Simulation summary

DFT-HSE06 gives interstitial F near the interface of amorphous Al2O3 on amorphous InGaZnO4 (0.2 Å into the amorphous Al2O3 from interface 1, bonded to 2 Al at charge +1, bonded to 3 Al at charge -1) (remark: one site in one model; a metastable level; the glass itself may hold the carrier; includes a wider rearrangement of the stack; this method missed its lab check; includes rebonding) an energy of the vertical 0 → -1 charge transition level measured from the valence band edge of amorphous InGaZnO$_4$ of 2.72 eV, a lattice relaxation energy following the vertical 0 → -1 transition of 1.93 eV and a mass-weighted displacement ΔQ between charge states 0 and -1 of 8.0 amu^½ Å.